First-principles data

AgSe2 [No. 58] / r2SCAN / mean Bader basin volume (Ag) 18.6 Å³ / mean Bader basin volume (Se) 26.0 Å³
CoUB4 [No. 55] / r2SCAN / mean Bader basin volume (U) 16.4 Å³ / mean Bader basin volume (Co) 9.7 Å³ / mean Bader basin volume (B) 8.0 Å³